DFT results

We ran MS2 on CoAu₃Al₆ [#156] and found that its density of electronic states g(E) within roughly 0.4 eV on either side of the Fermi level is 0.239 states/eV per atom.